DFT results

Q: What does SevenNet-0 (machine-learned potential) give for BaNi$_2$Ga$_5$ (Immm, orthorhombic)?
A: The formation energy is -0.4 eV per atom.

Task: estimate the vdW-DF2 result for Pd4InSn2Sb (I4/mmm).
Answer: formation energy -0.2 eV per atom

Q: What does SevenNet-l3i5 (machine-learned potential) give for BiTaSe$_4$ (Pnna, orthorhombic)?
A: The formation energy is -0.4 eV per atom.

Q: What does GGA-PBEsol give for KLi$_3$S$_2$ (R$\bar{3}$m, rhombohedral)?
A: The formation energy is -1.2 eV per atom.

Task: estimate the LDA result for Ti$_2$MoCo$_6$Ni$_3$ (R3m, rhombohedral) (remark: doubtful: it includes the strain energy of another functional's geometry).
Answer: formation energy -0.3 eV per atom

Task: estimate the r2SCAN+D3(BJ) result for C$_{15}$H$_{10}$Te$_2$ (P$\bar{1}$, triclinic).
Answer: formation energy 0.1 eV per atom

Task: estimate the N12 result for Ti$_2$ZrCo$_3$ (P4/mmm, tetragonal) (remark: doubtful: it includes the strain energy of another functional's geometry).
Answer: formation energy -0.4 eV per atom

Task: estimate the r²SCAN result for RbBiSTe (R3m).
Answer: formation energy -0.8 eV per atom

Q: What does WC give for Li2PbGeS3Se (Cm) (remark: doubtful: it includes the strain energy of another functional's geometry)?
A: The formation energy is -0.8 eV per atom.

Task: estimate the LDA result for CsGeBiI$_6$ (P$\bar{3}$1c, trigonal) (remark: doubtful: it includes the strain energy of another functional's geometry).
Answer: formation energy -1.0 eV per atom

Q: What does r²SCAN give for MnRuSi$_2$ (P2$_1$, monoclinic) (remark: doubtful: it includes the strain energy of another functional's geometry)?
A: The formation energy is -0.5 eV per atom.

Q: What does LDA give for TiNbC2 (P4/mmm)?
A: The formation energy is -0.8 eV per atom.

Task: estimate the GGA-PBEsol result for HgGa2SSe3 (P1).
Answer: formation energy -0.5 eV per atom

Task: estimate the r²SCAN result for Rh$_3$Pt$_2$Ni (P3m1, trigonal) (remark: not the ground state).
Answer: formation energy 0.0 eV per atom

Q: What does GGA-PBEsol give for TiNbMo6 (P4/mmm)?
A: The formation energy is -0.1 eV per atom.

Task: estimate the OFR2 result for VNb$_2$WSe$_8$ (Pmm2, orthorhombic) (remark: doubtful: it includes the strain energy of another functional's geometry).
Answer: formation energy -0.8 eV per atom

Task: estimate the RPA@r2SCAN result for Zn$_6$TiO$_8$ (Fm$\bar{3}$m, cubic).
Answer: formation energy -1.9 eV per atom

Q: What does r2SCAN+D3(BJ) give for CeHI$_2$ (R3m, rhombohedral)?
A: The formation energy is -1.6 eV per atom.

Task: estimate the SevenNet-0 (machine-learned potential) result for Gd$_3$O$_2$F$_4$ (I4/mmm, tetragonal).
Answer: formation energy -3.6 eV per atom

Q: What does N12 give for Rh7Si (Fm-3m)?
A: The formation energy is -0.3 eV per atom.

Task: estimate the HSE result for Pb3SrTa2O9 (P-3m1).
Answer: formation energy -2.2 eV per atom

Q: What does HSE give for Sr$_4$MgO$_5$ (I4/mmm, tetragonal)?
A: The formation energy is -2.7 eV per atom.

Q: What does WC give for Hf$_4$RuRh (P4/mmm, tetragonal)?
A: The formation energy is -0.6 eV per atom.

Task: estimate the HSE result for TiCoNiAl (P4$_2$22, tetragonal).
Answer: formation energy -0.4 eV per atom

Q: What does GGA-PBEsol give for Hf$_3$ZrO$_8$ (Cmmm, orthorhombic)?
A: The formation energy is -3.5 eV per atom.

Q: What does LDA give for Cr$_3$Co (Pm$\bar{3}$n, cubic) (remark: doubtful)?
A: The formation energy is 0.0 eV per atom.

Q: What does SevenNet-l3i5 (machine-learned potential) give for ZrTiNi$_2$Si$_2$ (P$\bar{4}$m2, tetragonal)?
A: The formation energy is -0.8 eV per atom.

Task: estimate the HSE result for IrPtAg$_2$Al$_4$ (P4mm, tetragonal).
Answer: formation energy -0.6 eV per atom

Task: estimate the HSE result for double perovskite Ba$_2$ZnMoO$_6$.
Answer: formation energy -2.4 eV per atom

Task: estimate the MS-PBEl result for TiIr$_2$B$_4$ (Immm, orthorhombic) (remark: doubtful: it includes the strain energy of another functional's geometry).
Answer: formation energy -0.5 eV per atom

Q: What does HSE give for Rb$_2$ZnCl$_2$Br$_2$ (I4/mmm, tetragonal) (remark: doubtful: it includes the strain energy of another functional's geometry)?
A: The formation energy is -1.6 eV per atom.

Task: estimate the GGA-PBEsol result for TaPtGe (P21/m).
Answer: formation energy -0.4 eV per atom